crystal & space group & system & theory & remark & result \\
\hline
Ti$_5$GaSb$_2$ & I4/mcm & - & HISS & - & density of states within about 0.4 eV of the Fermi level 0.481 states/eV per atom \\
Rh$_2$Ga$_2$Ge & P$\bar{3}$m1 & - & PBEsol & - & volume 15.4 Å³/atom \\
(001) BeTl$_2$GeTe$_4$ surface & I$\bar{4}$2m & 6.5 Å film & HSE06 & - & computed smallest direct gap 0.889 eV \\
(100) NiTaO$_4$ surface & I4$_1$md & 9.8 Å film & r2SCAN+rVV10 & - & computed band gap 0.17 eV \\
Zn$_4$SeTe$_3$ & P3m1 & - & HSE06 & doubtful: it includes the strain energy of another functional's geometry & formation energy -0.65 eV/atom \\
SrAl$_2$Te$_4$ & I422 & - & HSE06 & - & computed smallest direct gap 2.337 eV \\
Y$_2$ScNiZn$_2$ & P2/m & - & HISS & - & density of states within about 0.4 eV of the Fermi level 0.505 states/eV per atom; energy of mixing from Sc3NiZn2 and Y3NiZn2 in the Cmmm structure 26.89 meV/atom \\
HfZr3NbN5 & R3m & neutral O interstitial, 30-atom cell, from the pure elements & HSE06 & doubtful: it includes the strain energy of another functional's geometry & formation energy -0.70 eV \\
Ta$_5$WAl$_2$C$_4$ & P$\bar{3}$m1 & neutral W$_{\mathrm{Ta}}$ (site 3 of 3), 48-atom cell & PBEsol & - & density of states within about 0.4 eV of the Fermi level 0.329 states/eV per atom \\
La$_6$AuIn$_2$ & P$\bar{6}$2m & - & MACE-MPA-0 (machine-learned potential) & - & volume 32.1 Å³/atom \\
Sr$_6$MgAg & I4/mmm & - & r²SCAN & - & volume 44.4 Å³/atom \\
TaVSn$_2$Se$_8$ & P$\bar{1}$ & - & PET-OMat-S (machine-learned potential) & doubtful: it includes the strain energy of another functional's geometry & formation energy -0.49 eV/atom \\
(010) AgSn$_2$As$_3$ surface & Cc & 19.2 Å film & HSE06 & doubtful: it includes the strain energy of another functional's geometry & surface energy 0.50 J/m2 \\
La$_4$Ni$_3$Sb$_8$ & P$\bar{4}$m2 & - & r²SCAN & - & density of states within about 0.4 eV of the Fermi level 0.533 states/eV per atom \\
(10$\bar{1}$0) Sc$_4$Pd$_2$AuGa surface & R$\bar{3}$m & 4.0 Å film & HSE06 & doubtful: it includes the strain energy of another functional's geometry & surface energy 1.42 J/m2 \\
CdHgZn$_8$S$_2$Te$_8$ & Cm & - & r²SCAN & - & formation energy -0.54 eV/atom \\
NaSO4 & P-1 & (001) surface, 5.8 Å film & HSE06 & - & mean distance to the nearest neighbour 1.590 Å; distance between the film's outermost nuclei 4.629 Å; shortest distance between two atoms 1.435 Å \\
Pt2AgTe3 & P-3m1 & (0001) surface, 5.2 Å film & HSE06 & - & ionization potential 4.89 eV \\
Cu$_3$AsS$_2$Se$_2$ & Fmm2 & Sb$_{\mathrm{As}}$, 1 in 4 & r²SCAN & - & lattice constant a 7.626 Å; lattice constant b 7.733 Å; lattice constant c 10.86 Å; mean distance from the doped site to its 4 nearest neighbours 2.501 Å; change in volume per atom 1.598 % \\
Ba2MgAl2As4 & C2/m & (010) surface, 4.0 Å film & LDA & - & ionization potential 3.78 eV \\
Cr2Ti3Hf2N7 & R3m & - & PBEsol & - & formation energy -1.49 eV/atom \\
SrAlGeH & P3m1 & Hg$_{\mathrm{Al}}$, 1 in 18 & r²SCAN & doubtful & substitution energy 1.41 eV \\
WCr$_3$Al$_2$C$_2$ & P3m1 & - & r²SCAN & - & elastic constant C33 383.2 GPa; elastic constant C44 147.4 GPa; Poisson's ratio (Hill average) 0.222; longitudinal speed of sound in a polycrystal 7.313 km/s; transverse speed of sound in a polycrystal 4.373 km/s; elastic Debye temperature 637.8 K \\
PtNi2Cu3 & P-6m2 & (11-20) surface, 3.9 Å film & PBEsol & - & work function 4.82 eV \\